First-principles data

orthorhombic hafnium(IV) oxide (HfO2) (space group Pca21, #29), Zr at the Hf position complexed with Si at the Hf position, charge -1, spin 1/2, about C1 symmetry, nucleus: O with 1 Si at 1.68 Å and 2 Hf at 2.17 to 2.22 Å, 1.68 Å from the atom with the most spin
functional: HSE06
remark: the electron may be partly the host's own; the sign means little, as η is near 1
¹⁷O quadrupole coupling constant: 3.26 MHz
EFG asymmetry parameter η: 0.98

hexagonal La2O3 (space group P-3m1), Hf on La's site next to a vacancy of O, charge -2, spin 3/2, on the O site with 4 La at a mean 2.39 Å, about C3v symmetry, nucleus: O with 4 La at 2.35 to 2.48 Å, 5.89 Å from the atom with the most spin
functional: r2SCAN on HSE06 geometries
remark: the ground state is unsure
¹⁷O quadrupole coupling constant: -0.66 MHz
Voronoi spin population of the atom: 0.006 electrons

ordered Hf0.5Zr0.5O2 (space group Pc, #7), H interstitial complexed with Ta at the Hf position, polar orthorhombic phase, Hf and Zr in alternate (001) planes, charge -1, spin 1/2, about C1 symmetry, nucleus: O with 1 Ta at 2.05 Å, 2 Zr at 2.05 to 2.13 Å and 1 H at 2.28 Å, 2.05 Å from the atom with the most spin
functional: r2SCAN on HSE06 geometries
¹⁷O quadrupole coupling constant: 2.41 MHz
Voronoi spin population of the atom: 0.052 electrons

monoclinic ZrO2 (space group P21/c), Hf on Zr's site next to interstitial O, charge +1, spin 1/2, about C1 symmetry, nucleus: O with 3 Zr at 2.07 to 2.15 Å and 1 O at 2.23 Å, 2.23 Å from the atom with the most spin
functional: r2SCAN on HSE06 geometries
remark: this charge is never the stable one
¹⁷O quadrupole coupling constant: -2.17 MHz
Voronoi spin population of the atom: 0.192 electrons

alpha-Al2O3 (space group R-3c), C on O's site next to F on O's site, charge 0, spin 1/2, about C1 symmetry, nucleus: O with 4 Al at 1.88 to 1.98 Å, 2.66 Å from the atom with the most spin
functional: r2SCAN on HSE06 geometries
¹⁷O quadrupole coupling constant: 2.44 MHz
Voronoi spin population of the atom: 0.045 electrons

alpha-quartz germanium(IV) oxide, N at the O position complexed with Al at the Ge position, charge 0, spin 1, about C1 symmetry, nucleus: O with 1 Al at 1.71 Å and 1 Ge at 1.71 Å, 2.82 Å from the atom with the most spin
functional: r2SCAN on HSE06 geometries
¹⁷O quadrupole coupling constant: -5.67 MHz
Voronoi spin population of the atom: 0.032 electrons

β-gallium sesquioxide (space group C2/m, #12), Cd at the Ga position, charge +1, spin 1, on the Ga site with 6 O at a mean 2.00 Å, about Cs symmetry, nucleus: O with 3 Ga at 1.89 to 2.13 Å and 1 Cd at 2.13 Å, 2.99 Å from the atom with the most spin
functional: DD-PBE0 on HSE06 geometries
remark: the sign means little, as η is near 1
¹⁷O quadrupole coupling constant: 3.50 MHz

ZrSiO4 (space group I41/amd), La on Zr's site, charge 0, spin 1/2, about C1 symmetry, nucleus: O with 1 Si at 1.64 Å and 2 Zr at 2.14 to 2.28 Å, 2.72 Å from the atom with the most spin
functional: r2SCAN on HSE06 geometries
remark: the defect's images may have set the spin's place
¹⁷O quadrupole coupling constant: 2.97 MHz
Voronoi spin population of the atom: 0.013 electrons

HfSiO4 (space group I41/amd), La on Hf's site next to P on Si's site, charge +1, spin 1/2, about C2v symmetry, nucleus: O with 1 Si at 1.62 Å, 1 Hf at 2.15 Å and 1 La at 2.43 Å, with the most spin, mean of 2 alike
functional: r2SCAN on HSE06 geometries
remark: not a gapped ground state in this method
¹⁷O quadrupole coupling constant: 2.86 MHz
Voronoi spin population of the atom: 0.114 electrons

cubic Y2O3 (space group Ia-3), Hf on Y's site next to Zr on Y's site, charge +1, spin 1/2, on the Y site with 6 O at a mean 2.28 Å and the Y site with 6 O at a mean 2.28 Å, about C1 symmetry, nucleus: O with 1 Zr at 2.26 Å and 3 Y at 2.28 to 2.36 Å, 2.26 Å from the atom with the most spin
functional: r2SCAN on HSE06 geometries
¹⁷O quadrupole coupling constant: -1.65 MHz
Voronoi spin population of the atom: 0.014 electrons

α-quartz SiO2 (space group P3221), B on Si's site next to interstitial K, charge +1, spin 1/2, about C1 symmetry, nucleus: O with 2 Si at 1.59 to 1.62 Å, 2.6 Å from the atom with the most spin
functional: r2SCAN on HSE06 geometries
¹⁷O quadrupole coupling constant: -4.54 MHz
Voronoi spin population of the atom: 0.026 electrons

MgO (space group Fm-3m), Al on Mg's site next to a vacancy of Mg, charge 0, spin 1/2, about Cs symmetry, nucleus: O with 6 Mg at 2.08 to 2.16 Å, 2.92 Å from the atom with the most spin, mean of 2 alike
functional: r2SCAN on HSE06 geometries
remark: HSE06, which gave the structure, may spread the hole too far; its structure isn't quite that of the measured centre
¹⁷O quadrupole coupling constant: -0.71 MHz
Voronoi spin population of the atom: 0.035 electrons

anatase (titanium(IV) oxide), H interstitial complexed with Y at the Ti position, charge +1, spin 1/2, about Cs symmetry, nucleus: O with 3 Ti at 1.92 to 2.00 Å, 2.67 Å from the atom with the most spin, mean of 2 alike
functional: DD-PBE0 on HSE06 geometries
remark: a lower, rearranged state exists; the sign means little, as η is near 1
¹⁷O quadrupole coupling constant: 1.12 MHz

zincite (zinc monoxide), Li at the Zn position complexed with Ag at the Zn position, charge -1, spin 1/2, about Cs symmetry, nucleus: O with 3 Zn at 1.94 to 1.95 Å and 1 Ag at 2.31 Å, 2.31 Å from the atom with the most spin, mean of 2 alike
functional: DD-PBE0 on HSE06 geometries
remark: the sign means little, as η is near 1
¹⁷O quadrupole coupling constant: 1.07 MHz